First-principles data

At the harmonic transition-state theory on r2SCAN+rVV10//rev-vdW-DF2 level, the reaction Ir(acac)3* + H* → Ir(acac)2* + Hacac* on Al/Ir-terminated IrAl(110) (Hacac: acetylacetone (enol), acac: acetylacetonate) (remark: the same calculation in rev-vdW-DF2 missed its lab check on barriers; the path may rise further; only an estimate, as no saddle converged) shows a log10 of the forward rate constant in s⁻¹ (200 °C, per site at unit coverages) of 0.8, a log10 of the forward rate constant in s⁻¹ (300 °C, per site at unit coverages) of 2.8, a log10 of the forward rate constant in s⁻¹ (400 °C, per site at unit coverages) of 4.1 and a log10 of the backward rate constant in s⁻¹ (300 °C, per site at unit coverages) of -11.7. At the harmonic transition-state theory on RPBE//rev-vdW-DF2 level, the reaction CH3NH* → CH2NH* + H* on Mo/N-terminated β-Mo2N(001) shows a log10 of the forward rate constant in s⁻¹ (200 °C) of 3.5, a log10 of the forward rate constant in s⁻¹ (300 °C) of 5.0, a log10 of the forward rate constant in s⁻¹ (400 °C) of 6.1 and a log10 of the backward rate constant in s⁻¹ (300 °C, per site at unit coverages) of 3.2. At the harmonic transition-state theory on RPBE//rev-vdW-DF2 level, the reaction SiCl2F2* → SiClF2* + Cl* on Ni-terminated δ-Ni2Si(100) (axes b < a < c) (remark: the reactant is unbound in this method, so this means little) shows a log10 of the forward rate constant in s⁻¹ (200 °C) of 8.8, a log10 of the forward rate constant in s⁻¹ (300 °C) of 9.4 and a log10 of the forward rate constant in s⁻¹ (400 °C) of 9.9. At the harmonic transition-state theory on r2SCAN+rVV10//rev-vdW-DF2 level, SiF2CH3* → SiFCH3* + F* on Ru(0001) (remark: the same calculation in rev-vdW-DF2 missed its lab check on barriers) shows a log10 of the forward rate constant in s⁻¹ (200 °C) of 1.9, a log10 of the forward rate constant in s⁻¹ (300 °C) of 3.9, a log10 of the forward rate constant in s⁻¹ (400 °C) of 5.3 and a log10 of the backward rate constant in s⁻¹ (300 °C, per site at unit coverages) of 9.4. According to harmonic transition-state theory on optB88-vdW//rev-vdW-DF2, the reaction Mo(Cp)* + H* → Mo* + CpH* on Mo(321) (remark: the same calculation in rev-vdW-DF2 missed its lab check on barriers; the saddle is only one stage's, and another may be higher; DFT didn't follow the whole path) has a log10 of the forward rate constant in s⁻¹ (200 °C, per site at unit coverages) of -4.5, a log10 of the forward rate constant in s⁻¹ (300 °C, per site at unit coverages) of -1.3, a log10 of the forward rate constant in s⁻¹ (400 °C, per site at unit coverages) of 0.9 and a log10 of the backward rate constant in s⁻¹ (300 °C, per site at unit coverages) of 6.4. According to harmonic transition-state theory on r2SCAN+rVV10//rev-vdW-DF2, the reaction SiH4* + Cl* → SiH3* + HCl* on the Co/Si-terminated CoSi(100) surface (remark: the same calculation in rev-vdW-DF2 missed its lab check on barriers; the slab's lower magnetic state isn't used) has a log10 of the forward rate constant in s⁻¹ (200 °C, per site at unit coverages) of 5.5, a log10 of the forward rate constant in s⁻¹ (300 °C, per site at unit coverages) of 6.8, a log10 of the forward rate constant in s⁻¹ (400 °C, per site at unit coverages) of 7.7 and a log10 of the backward rate constant in s⁻¹ (300 °C, per site at unit coverages) of 11.1. According to harmonic transition-state theory on optB88-vdW//rev-vdW-DF2, the reaction TiCpCl3* → TiCl3* + (Cp)* on Si-terminated C54-TiSi2(111) precovered with 8.8 Cl per nm² (surface cell area 1.36 nm²) (remark: the same calculation in rev-vdW-DF2 missed its lab check on clean surfaces' barriers; the surface itself rearranges; the layer rearranges into a lower form than its reference; counts from the reactant's rearranged layer; the top may be too high, as its layer is in a higher form than the reactant's; the search may have missed a lower arrangement of the layer; may include a further rebuilding of the surface; a lower path may have been missed; only an estimate, as no saddle converged; may be too fast, as any rise to the separated fragments isn't counted) has a log10 of the forward rate constant in s⁻¹ (200 °C) of -27.2, a log10 of the forward rate constant in s⁻¹ (300 °C) of -20.1 and a log10 of the forward rate constant in s⁻¹ (400 °C) of -15.0. According to harmonic transition-state theory on RPBE//rev-vdW-DF2, the reaction CH3CH2C* → CH3CHC* + H* on Si-terminated hexagonal MoSi2(10-11) has a log10 of the forward rate constant in s⁻¹ (200 °C) of 8.7, a log10 of the forward rate constant in s⁻¹ (300 °C) of 9.3, a log10 of the forward rate constant in s⁻¹ (400 °C) of 9.8 and a log10 of the backward rate constant in s⁻¹ (300 °C, per site at unit coverages) of 8.4. According to harmonic transition-state theory on optB88-vdW//rev-vdW-DF2, Co(CH2CHCH)_ads → Co_ads + CH2CHCH_ads on cobalt (0001) (remark: the same calculation in rev-vdW-DF2 missed its lab check on barriers; the saddle has no imaginary mode on a rigid slab) has a log10 of the forward rate constant in s⁻¹ (200 °C) of 11.9, a log10 of the forward rate constant in s⁻¹ (300 °C) of 12.1, a log10 of the forward rate constant in s⁻¹ (400 °C) of 12.2 and a log10 of the backward rate constant in s⁻¹ (300 °C, per site at unit coverages) of 11.5. According to harmonic transition-state theory on rev-vdW-DF2, the reaction Rh(acac)(CO)2* → Rh(acac)(CO)* + CO* on Rh(211) (acac: acetylacetonate) (remark: this method missed its lab check on barriers) has a log10 of the forward rate constant in s⁻¹ (200 °C) of 11.9, a log10 of the forward rate constant in s⁻¹ (300 °C) of 12.1, a log10 of the forward rate constant in s⁻¹ (400 °C) of 12.2, a log10 of the backward rate constant in s⁻¹ (300 °C, per site at unit coverages) of 9.2 and a log10 of the reaction probability per collision from the gas (300 °C) of 0.0. According to harmonic transition-state theory on optB88-vdW//rev-vdW-DF2, the reaction SiCH3* → CH3* + Si* on Si-terminated CoSi2(111) precovered with 16.1 Si per nm² (surface cell area 1.12 nm²) (remark: the same calculation in rev-vdW-DF2 missed its lab check on clean surfaces' barriers) has a log10 of the forward rate constant in s⁻¹ (200 °C) of -5.6, a log10 of the forward rate constant in s⁻¹ (300 °C) of -2.3, a log10 of the forward rate constant in s⁻¹ (400 °C) of 0.1 and a log10 of the backward rate constant in s⁻¹ (300 °C, per site at unit coverages) of -5.1. At the harmonic transition-state theory on rev-vdW-DF2 level, the reaction Co(tmeda)(C2H5)Cl* + H* → Co(tmeda)Cl* + C2H6* on Al/Co-terminated CoAl(110) (tmeda: tetramethylethylenediamine) (remark: this method missed its lab check on barriers; the program warned about an electronic state) shows a log10 of the forward rate constant in s⁻¹ (200 °C, per site at unit coverages) of 0.3, a log10 of the forward rate constant in s⁻¹ (300 °C, per site at unit coverages) of 2.6, a log10 of the forward rate constant in s⁻¹ (400 °C, per site at unit coverages) of 4.2 and a log10 of the backward rate constant in s⁻¹ (300 °C, per site at unit coverages) of -4.9. According to harmonic transition-state theory on r2SCAN+rVV10//rev-vdW-DF2, the reaction Ru(tmm)(CO)3* → Ru(CO)3* + tmm* on Ru/Si-terminated CsCl-type RuSi(110) (tmm: trimethylenemethane) (remark: the same calculation in rev-vdW-DF2 missed its lab check on barriers; the saddle is mainly another motion than the bond's breaking) has a log10 of the forward rate constant in s⁻¹ (200 °C) of -2.6, a log10 of the forward rate constant in s⁻¹ (300 °C) of -0.1, a log10 of the forward rate constant in s⁻¹ (400 °C) of 1.7, a log10 of the backward rate constant in s⁻¹ (300 °C, per site at unit coverages) of -17.1 and a log10 of the reaction probability per collision from the gas (300 °C) of -11.6. At the harmonic transition-state theory on r2SCAN+rVV10//rev-vdW-DF2 level, the surface reaction SiFI_ads → SiI_ads + F_ads on NiSi(111), Ni/Si termination (remark: the same calculation in rev-vdW-DF2 missed its lab check on barriers; the surface itself rearranges; an adsorbate has partly split) shows a log10 of the forward rate constant in s⁻¹ (200 °C) of 0.7, a log10 of the forward rate constant in s⁻¹ (300 °C) of 2.7 and a log10 of the forward rate constant in s⁻¹ (400 °C) of 4.2. At the harmonic transition-state theory on r2SCAN+rVV10//rev-vdW-DF2 level, the reaction CH2CHCH* → CHCHCH* + H* on Si-terminated MnP-type RhSi(011) (axes b < a < c) (remark: the same calculation in rev-vdW-DF2 missed its lab check on barriers) shows a log10 of the forward rate constant in s⁻¹ (200 °C) of 6.7, a log10 of the forward rate constant in s⁻¹ (300 °C) of 7.8, a log10 of the forward rate constant in s⁻¹ (400 °C) of 8.6 and a log10 of the backward rate constant in s⁻¹ (300 °C, per site at unit coverages) of 8.5. According to harmonic transition-state theory on r2SCAN+rVV10//rev-vdW-DF2, the reaction Al(Me-amd)* → Al* + Me-amd* on Ir(111) (Me-amd: N,N'-dimethylacetamidinate) (remark: the same calculation in rev-vdW-DF2 missed its lab check on barriers) has a log10 of the forward rate constant in s⁻¹ (200 °C) of 1.6, a log10 of the forward rate constant in s⁻¹ (300 °C) of 3.0, a log10 of the forward rate constant in s⁻¹ (400 °C) of 4.1 and a log10 of the backward rate constant in s⁻¹ (300 °C, per site at unit coverages) of 8.5. At the harmonic transition-state theory on RPBE//rev-vdW-DF2 level, Ti(HI)NI* dissociation into TiNI* and HI* on the N/Ti-terminated TiN(100) surface shows a log10 of the forward rate constant in s⁻¹ (200 °C) of 8.1, a log10 of the forward rate constant in s⁻¹ (300 °C) of 8.9, a log10 of the forward rate constant in s⁻¹ (400 °C) of 9.5 and a log10 of the backward rate constant in s⁻¹ (300 °C, per site at unit coverages) of 11.7. According to harmonic transition-state theory on r2SCAN+rVV10//rev-vdW-DF2, NiAl(110), Al/Ni-terminated: C2H4* → 2 CH2* (remark: the same calculation in rev-vdW-DF2 missed its lab check on barriers) has a log10 of the forward rate constant in s⁻¹ (200 °C) of -0.1, a log10 of the forward rate constant in s⁻¹ (300 °C) of 2.1, a log10 of the forward rate constant in s⁻¹ (400 °C) of 3.7, a log10 of the backward rate constant in s⁻¹ (300 °C, per site at unit coverages) of 9.2 and a log10 of the reaction probability per collision from the gas (300 °C) of -8.6. According to harmonic transition-state theory on optB88-vdW//rev-vdW-DF2, HCO* → CO* + H* on the Al-terminated Al3Ta(110) surface (remark: the same calculation in rev-vdW-DF2 missed its lab check on barriers) has a log10 of the forward rate constant in s⁻¹ (200 °C) of 2.8, a log10 of the forward rate constant in s⁻¹ (300 °C) of 4.7, a log10 of the forward rate constant in s⁻¹ (400 °C) of 6.0 and a log10 of the backward rate constant in s⁻¹ (300 °C, per site at unit coverages) of 6.0. At the harmonic transition-state theory on optB88-vdW//rev-vdW-DF2 level, the decomposition of surface-bound Al(CH3)ClF to surface-bound AlClF and CH3 on aluminum-terminated RuAl(100) (remark: the same calculation in rev-vdW-DF2 missed its lab check on barriers; no saddle, as the path falls straight to the products) shows a log10 of the forward rate constant in s⁻¹ (200 °C) of 2.0, a log10 of the forward rate constant in s⁻¹ (300 °C) of 4.0, a log10 of the forward rate constant in s⁻¹ (400 °C) of 5.3, a log10 of the backward rate constant in s⁻¹ (300 °C, per site at unit coverages) of 8.7 and a log10 of the reaction probability per collision from the gas (300 °C) of 0.0. At the harmonic transition-state theory on r2SCAN+rVV10//rev-vdW-DF2 level, the reaction Ta((CH3)3CN)(N(CH3)2)3(NH)* → Ta((CH3)3CN)(N(CH3)2)3* + NH* on N-terminated ε-TaN(10-11) (remark: the same calculation in rev-vdW-DF2 missed its lab check on barriers; the saddle has no imaginary mode on a rigid slab; the barrier may be too low, as DFT didn't follow the whole path) shows a log10 of the forward rate constant in s⁻¹ (200 °C) of 9.5, a log10 of the forward rate constant in s⁻¹ (300 °C) of 9.9, a log10 of the forward rate constant in s⁻¹ (400 °C) of 10.2 and a log10 of the backward rate constant in s⁻¹ (300 °C, per site at unit coverages) of 5.5. At the harmonic transition-state theory on r2SCAN+rVV10//rev-vdW-DF2 level, CH3CH(CH3)NC(CH3)NC(CH2)CH2* → CH3C(CH3)NC(CH3)NC(CH2)CH2* + H* on Cu(111) (remark: the same calculation in rev-vdW-DF2 missed its lab check on barriers) shows a log10 of the forward rate constant in s⁻¹ (200 °C) of 0.9, a log10 of the forward rate constant in s⁻¹ (300 °C) of 3.1, a log10 of the forward rate constant in s⁻¹ (400 °C) of 4.6 and a log10 of the backward rate constant in s⁻¹ (300 °C, per site at unit coverages) of 7.3. At the harmonic transition-state theory on rev-vdW-DF2 level, the elementary step TiI3* → TiI2* + I* on the Al-terminated (110) surface of γ-TiAl (remark: this method missed its lab check on barriers) shows a log10 of the forward rate constant in s⁻¹ (200 °C) of 8.8, a log10 of the forward rate constant in s⁻¹ (300 °C) of 9.4, a log10 of the forward rate constant in s⁻¹ (400 °C) of 9.8 and a log10 of the backward rate constant in s⁻¹ (300 °C, per site at unit coverages) of 11.2. At the harmonic transition-state theory on RPBE//rev-vdW-DF2 level, the reaction cyclo[CCHCHCHCH]* → cyclo[CCCHCHCH]* + H* on Al/Sc-terminated Al3Sc(111) precovered with 13.8 Al per nm² (surface cell area 1.16 nm²) shows a log10 of the forward rate constant in s⁻¹ (200 °C) of 3.7, a log10 of the forward rate constant in s⁻¹ (300 °C) of 5.4 and a log10 of the forward rate constant in s⁻¹ (400 °C) of 6.6. According to harmonic transition-state theory on optB88-vdW//rev-vdW-DF2, dissociation of adsorbed CH2OH into adsorbed CHOH and an adsorbed H atom on Si-terminated IrSi(011) (axes b < a < c) (remark: the same calculation in rev-vdW-DF2 missed its lab check on barriers) has a log10 of the forward rate constant in s⁻¹ (200 °C) of 8.3, a log10 of the forward rate constant in s⁻¹ (300 °C) of 9.2, a log10 of the forward rate constant in s⁻¹ (400 °C) of 9.8 and a log10 of the backward rate constant in s⁻¹ (300 °C, per site at unit coverages) of 10.0. According to harmonic transition-state theory on r2SCAN+rVV10//rev-vdW-DF2, the reaction ZrCl4* → ZrCl3* + Cl* on Si-terminated ZrSi2(021) (axes c < a < b) (remark: the same calculation in rev-vdW-DF2 missed its lab check on barriers; the barrier may be too low, as DFT didn't follow the whole path) has a log10 of the forward rate constant in s⁻¹ (200 °C) of 12.8, a log10 of the forward rate constant in s⁻¹ (300 °C) of 12.9, a log10 of the forward rate constant in s⁻¹ (400 °C) of 13.0, a log10 of the backward rate constant in s⁻¹ (300 °C, per site at unit coverages) of 5.5 and a log10 of the reaction probability per collision from the gas (300 °C) of 0.0. According to harmonic transition-state theory on r2SCAN+rVV10//rev-vdW-DF2, the dissociation of adsorbed CHOH to adsorbed HCO and H on Sc/Si-terminated ScSi(010) (unit cell with c < a < b) (remark: the same calculation in rev-vdW-DF2 missed its lab check on barriers; the program warned about an electronic state) has a log10 of the forward rate constant in s⁻¹ (200 °C) of 8.1, a log10 of the forward rate constant in s⁻¹ (300 °C) of 9.0, a log10 of the forward rate constant in s⁻¹ (400 °C) of 9.7 and a log10 of the backward rate constant in s⁻¹ (300 °C, per site at unit coverages) of -4.5. At the harmonic transition-state theory on RPBE//rev-vdW-DF2 level, Ti(CH3)Cl2* → Ti(CH3)Cl* + Cl* on the Al-terminated Al3Ti(110) surface (remark: no saddle was found on the path) shows a log10 of the forward rate constant in s⁻¹ (200 °C) of 10.4, a log10 of the forward rate constant in s⁻¹ (300 °C) of 11.1, a log10 of the forward rate constant in s⁻¹ (400 °C) of 11.6 and a log10 of the backward rate constant in s⁻¹ (300 °C, per site at unit coverages) of 12.9. At the harmonic transition-state theory on rev-vdW-DF2 level, amidinate ligand loss Al(Me-amd)(C2H5)* → Al(C2H5)* + Me-amd* on mixed Al/Rh-terminated RhAl(110) (Me-amd: N,N'-dimethylacetamidinate) (remark: this method missed its lab check on barriers) shows a log10 of the forward rate constant in s⁻¹ (200 °C) of 8.5, a log10 of the forward rate constant in s⁻¹ (300 °C) of 9.1, a log10 of the forward rate constant in s⁻¹ (400 °C) of 9.6 and a log10 of the backward rate constant in s⁻¹ (300 °C, per site at unit coverages) of 10.6. At the harmonic transition-state theory on RPBE//rev-vdW-DF2 level, the step in which adsorbed WO(OH) and adsorbed H react to give adsorbed WO and adsorbed H2O on W(110) (remark: the saddle is only one stage's, and another may be higher; DFT didn't follow the whole path) shows a log10 of the forward rate constant in s⁻¹ (200 °C, per site at unit coverages) of -12.2, a log10 of the forward rate constant in s⁻¹ (300 °C, per site at unit coverages) of -7.6, a log10 of the forward rate constant in s⁻¹ (400 °C, per site at unit coverages) of -4.3 and a log10 of the backward rate constant in s⁻¹ (300 °C, per site at unit coverages) of 9.3. At the harmonic transition-state theory on optB88-vdW//rev-vdW-DF2 level, the reaction CHOH* → HCO* + H* on Si-terminated PtSi(011) (axes b < a < c) (remark: the same calculation in rev-vdW-DF2 missed its lab check on barriers) shows a log10 of the forward rate constant in s⁻¹ (200 °C) of 9.8, a log10 of the forward rate constant in s⁻¹ (300 °C) of 10.3, a log10 of the forward rate constant in s⁻¹ (400 °C) of 10.7 and a log10 of the backward rate constant in s⁻¹ (300 °C, per site at unit coverages) of 4.1.